DFT results

HSE06 on r2SCAN+rVV10 geometries predicts that substitutional Na on the Zn site at the 180° domain wall lying in the (21-30) plane of wurtzite ZnO (IDB* model, kink interval 2½ cells, step mechanism: kink motion, charge: -1, wall area per defect: 89 Å²) (remark: not checked against measurements; uncorrected for its images' field, which can attract the wall) has an energy barrier for the DW to step through the point defect, easy direction of motion of 0.417 eV, a domain-wall step barrier through the defect, harder direction of 0.421 eV, an overall DW propagation barrier across the defect site (easier direction) of 0.619 eV and an Ea for domain-wall motion past the defect (overall, hard direction) of 0.672 eV. LDA on r2SCAN+rVV10 geometries gives a proton bound to O at the 180° domain wall on (110) in polar orthorhombic (Pca21) Hf0.5Zr0.5O2 (with the tetragonal pattern reversed and the polar layers in register, cations ordered in planes that alternate along c, charge +1, defect at (0.25, 0.75, 0.25) of the non-polar parent's cell, 3-fold O site, one defect per 74 Å² of wall, wall moving with oxygen crossing the cation plane) (remark: not checked against measurements; depends on the cell's width; uncorrected for its images' field, which can attract the wall) an energy barrier for the DW to step through the point defect, easy direction of motion of 0.184 eV, a domain-wall step barrier through the defect, harder direction of 0.277 eV, an overall DW propagation barrier across the defect site (easier direction) of 0.410 eV and an Ea for domain-wall motion past the defect (overall, hard direction) of 0.410 eV.